Simulation summary

r2SCAN predicts that CrWN₂ (chromium tungsten nitride) in P3̄m1, No. 164 (remark: doubtful: it includes the strain energy of another functional's geometry) has a relative energy E_rel (reference: P63/mmc ordering) of 73.14 meV per atom.
SevenNet-l3i5 (machine-learned potential) gives Hf3NbFe8 in P3m1 (+1.6% uniaxial strain along [0001]) a total energy per atom referenced to zero strain of 2.029 meV per atom and a tension-positive uniaxial stress of 2.922 GPa.
SevenNet-0 (machine-learned potential) gives CuZn₂CdO₄ (copper zinc cadmium oxide) in Pm, No. 6 a bulk modulus B of 117 GPa.
LDA predicts that Sc₂InGaO₆ (scandium indium gallium oxide) in P6̄m2, No. 187 has a formation energy of -2.84 eV/atom.
PBEsol predicts that wurtzite ZnTe in P6₃mc, No. 186 (remark: doubtful: it includes the strain energy of another functional's geometry) has an E − EZB of 5.44 meV per atom.
MACE-MPA-0+D3(BJ) (machine-learned potential) predicts that SnSiO4 in F-43m (remark: without LO-TO splitting) has a highest-frequency Γ mode without LO–TO splitting of 1045 cm⁻¹.
r2SCAN predicts that the Ag-Pd-Cu-Bi compound AgPdCuBi in P3m1, No. 156 has a DOS within ~0.2 eV of EF of 0.360 states/eV per atom and a ⟨vF⟩ of 7.964 10⁵ m/s.
SCAN predicts that the Li-Ca-Mg compound LiCaMg₂ in P4/mmm, No. 123 ((001) biaxial strain, ε = +1.2%) has an average volume per atom of 26.1 Å3/atom.